crystal  space group  case  functional  remark  heat of formation [eV atom⁻¹]  observed
orthorhombic WPtPd  Imm2  -  PBEsol  -  -0.27  -
triclinic Ge2SnSiO8  P1  -  LAK  doubtful: it includes the strain energy of another functional's geometry  -2.04  -
tetragonal Mo3WPt6Au6  I4mm  -  MACE-MPA-0 (machine-learned potential)  -  0.22  -
tetragonal Cr2SeTe  P4mm  -  rev-vdW-DF2  -  -0.11  -
MgSn5O6  Pmm2  -  rVV10  -  -1.60  -
Ni4GeSi  Pmn21  -  r²SCAN  -  -0.39  -
AlN  F-43m  -  PBEsol  -  -1.45  AlN (hexagonal, P63mc): formation enthalpy = -318 kJ/mol (298.15 K)
tetragonal ZrSnO4  I41/a  -  PW91  doubtful: it includes the strain energy of another functional's geometry  -2.54  -
monoclinic SnGeSi6O16  C2  -  PBEsol  -  -2.54  -
trigonal BGaAlSb3  P3m1  -  SevenNet-0 (machine-learned potential)  -  0.16  -
PdPtSe2S2  P-1  -  MACE-MPA-0 (machine-learned potential)  doubtful: it relaxed to a cell whose proportions differ from the given one's by over 8%  -0.28  -
Zn5S2Se2Te  I-4m2  -  PBE  -  -0.67  -
tetragonal LaCuOSe  P4/nmm  -  r²SCAN  -  -2.26  -
rhombohedral Bi2Te3  R-3m  2D slab, number of layers: 1  LDA  doubtful: it includes the strain energy of another functional's geometry  -0.14  -
trigonal In2GaSb3  P3m1  -  PET-OMat-S (machine-learned potential)  -  -0.10  -
GaInO3  Cm  -  PBE  -  -1.62  -
orthorhombic Si2CGe  Pmn21  -  MACE-MPA-0 (machine-learned potential)  doubtful: it relaxed to a cell whose proportions differ from the given one's by over 8%  0.17  -
tetragonal CdCl2  P-4m2  2D slab, number of layers: 1  PBE+D3  doubtful: it includes the strain energy of another functional's geometry  -1.08  -
monoclinic PbZnS2  Cm  -  RPBE  doubtful: it includes the strain energy of another functional's geometry  -0.44  -
monoclinic TaNbV2O10  Pm  -  r²SCAN  -  -2.66  -
rhombohedral ScGa3O6  R3  -  r²SCAN  doubtful: it includes the strain energy of another functional's geometry  -2.50  -
rhombohedral SnSb2Te4  R-3m  -  LDA  -  -0.17  formation enthalpy = -143.6 kJ/mol, or -0.2126 eV/atom (298 K, EMF measurements)
monoclinic GeSi3C3Sn  Cm  -  PET-MAD-S 1.6 (machine-learned potential)  -  0.30  -
rhombohedral Mn3NiTi2O8  R-3m  -  LDA  not the ground state; doubtful: it includes the strain energy of another functional's geometry  -2.19  -